DFT results

Li6NBr2Cl (#87) by DFT-r2SCAN => bandgap (r2SCAN, SOC not included) 2.90 eV
RbNaAl2Br8 (R-3) by DFT-r2SCAN => bandgap (r2SCAN, SOC not included) 5.05 eV
GeAs2O7 (#2) by DFT-r2SCAN => bandgap (r2SCAN, SOC not included) 3.49 eV
Ba2InO3Cl (#129) by DFT-r2SCAN => bandgap (r2SCAN, SOC not included) 2.65 eV
BaAl4Se7 (#31) by DFT-r2SCAN => bandgap (r2SCAN, SOC not included) 2.85 eV
BiMg2AlO6 (#146) by DFT-r2SCAN => bandgap (r2SCAN, SOC not included) 2.13 eV
CsK2RhO4 (#121) by DFT-r2SCAN => bandgap (r2SCAN, SOC not included) 1.12 eV
KBeF3 (#19) by DFT-r2SCAN => bandgap (r2SCAN, SOC not included) 8.03 eV